Calculated properties

ZrTi2TaSi8 (C222) by DFT (PBE) => atomic volume 14.9 A^3/atom
Li6CoPb2 (P-62m, #189) by MACE-MPA-0 (machine-learned potential) => ΔHf -0.01 eV/atom
Ga3As2P (I-4m2, #119) by DFT (PBE) => atomic volume 22.7 A^3/atom
Ta2GeSi3 (Amm2), on the lattice of W2GeSi3 by DFT (PBEsol) => density of states within about 0.2 eV of the Fermi energy 0.269 states/eV per atom
HfNi5 (F-43m), at 10 GPa by DFT (PBEsol) => net magnetic moment μ 0.00 μ_B/atom
LiMg2 (P6_3/mmc, #194), under uniaxial strain of +2% in the [0001] direction, other dimensions fixed by DFT (PBE) => calculated Eg 0.00 eV
Ba2Ca3As2O2 (I4/mmm) by DFT (PBEsol) => lowest optical phonon frequency at Γ (imaginary shown as negative) 48.45 cm⁻¹
TaNbN2 (Cm), -3% biaxial strain in the (010) plane, other dimensions held by r2SCAN meta-GGA => calculated Eg 0.00 eV
MoCr3O8 (P2/m) by DFT (PBEsol) => atomic volume 9.8 A^3/atom
CaCl2, 2D sheet, uniaxial ΔL/L0 = +1.5% along the in-plane direction orthogonal to a shortest lattice vector by DFT-LDA (remark: doubtful) => conduction-band effective mass 0.94 m_e
Sc2TaNbO8 (P1, #1) by r2SCAN meta-GGA => direction-averaged hole mass mh (harmonic mean) 2.538 m_e, total energy minus that of the P2 configuration in which 75% of pairs are unlike 37.91 meV/atom
Zn7S2Se5 (R3m, #160), [0001] axis strained uniaxially by +2.25% by DFT-LDA => atomic volume 21.1 A^3/atom
ZrTiN2 (R-3m, #166), -1.6% biaxial strain parallel to (0001) by DFT (PBEsol) => atomic volume 10.4 A^3/atom
ZrSiC2 (P6_3mc, #186) by DFT-LDA => atomic volume 12.9 A^3/atom
Al2GaP3 (Imm2, #44) by revPBE => calculated Eg 1.67 eV
cubic Li3Bi, biaxially strained by +2.4% in the (001) plane, cell otherwise fixed by DFT (PBEsol) => lowest optical phonon frequency at Γ (imaginary shown as negative) 146.7 cm⁻¹